Calculated properties

Within r2SCAN+rVV10, the TiSi2(010) (Fddd)/cubic C(100) interface is found to have a shortest nearest-neighbor distance across the interface of 1.87 Å and an interface dipole Δ of -0.826 eV.
the Ge–Ge0.21875Si0.78125 heterointerface on a (110) Ge0.21875Si0.78125 substrate was studied in HSE06 + SOC, where its CBO (Ge0.21875Si0.78125 relative to Ge) equals -0.199 eV, its VBO (Ge relative to Ge0.21875Si0.78125) equals 0.843 eV, its theoretical band gap of Ge equals 0.410 eV and its theoretical band gap of Ge0.21875Si0.78125 equals 1.05 eV.
Within r2SCAN+rVV10 with HSE06 band edges, P-4m2 AlInAs2(001) [zincblende (100)] on Fdd2 Sr3P4(110) is found to have a VBO (AlInAs2 relative to Sr3P4) of 0.787 eV and a CBO (AlInAs2 relative to Sr3P4) of 0.685 eV.
the BP(110)/SrHfO3(001) interface was studied in r2SCAN+rVV10, where its W_sep equals 2.17 J/m2, its shortest nearest-neighbor distance across the interface equals 1.46 Å and its interface dipole Δ equals 2.30 eV.